[r²SCAN+rVV10] bare (110) face of RuAl, I atom (bonded to 2 Ru and Al of the surface) of reacted SiH2I2 (split into SiH (on Ru), H (on Ru), I (on Ru) and I (on Al and Ru)), at a coverage of 1.00/nm² (remark: other products may be lower): shortest bond length I-Ru (to the surface) = 2.72 Å, longest bond length I-Ru (to the surface) = 2.73 Å, bond length I-Al (to the surface) = 2.98 Å, height above the adsorbate-free surface's top heavy atom = 2.3 Å